r²SCAN+SOC run on V3Ag2SbS6 (P31m, #157), Cl-on-S substitution (3-fold site), on 1 of 18 sublattice sites finished: substitution energy E_sub = -0.1 eV